DFT results

compound & symmetry & method & result \\
\hline
rhombohedral MgMn₄S₈ & R3̄m & r²SCAN & shear modulus 30.4 GPa; Young's modulus 75.3 GPa; Poisson ratio 0.24; density 3.32 g/cm³; hydrostatic bulk modulus 45.6 GPa; universal anisotropy index 0.50 \\
CuZn2WO6 & P1 & r2SCAN+U & formation energy -1.68 eV/atom \\